- thortveitite-type In2Ge2O7 (space group C2/m), Si on the Ge site, 10% Si doping: DSH calculated largest gap near EF 5.537 eV, calculated electronic gap between occupied and empty levels 5.537 eV; vs experiment: undoped In2Ge2O7 (C2/m): band gap 4.43 eV
- Mo2Si3C5 (space group Imm2), (0 1 0)-oriented surface, 15.3 Å thick layer: PBEsol specific surface energy 1.53 J m⁻²
- Rb2TeBr3ClI2 (space group Cm): AM05 (remark: doubtful: it includes the strain energy of another functional's geometry) excess enthalpy over a mechanical mixture of I4/m Rb2TeBr4I2 and I4/m Rb2TeCl4I2 1.067 meV atom⁻¹
- MgIn6Sn2 (space group P-3m1), (10-11) surface, 8.2 Å film: r2SCAN (remark: doubtful) average DOS within approximately ±0.2 eV of the Fermi level 0.396 states/eV per atom
- Al3PtTa2 (space group P63/mmc), (10-10)-oriented surface, 13.4 Å thick layer: PBEsol E_vac − EF 4.12 eV
- InZr2N MAX phase, W on the Zr site, site fraction 1/16: r2SCAN+SOC (remark: doubtful: it includes the strain energy of another functional's geometry) ΔE_sub 3.15 eV
- IrNbSr (space group P4/nmm): r2SCAN+D3(BJ) E_form -0.35 eV atom⁻¹
- α-SnO (space group P4/nmm): r2SCAN+rVV10 calculated band gap Eg 0.00 eV; vs experiment: band gap 0.7 eV